DFT results

1. CCHCHCHC* → CHCHCHC* + C* on Rh(111): optB88-vdW//rev-vdW-DF2 (remark: the same calculation in rev-vdW-DF2 missed its lab check) activation energy from the adsorbed reactant 1.69 eV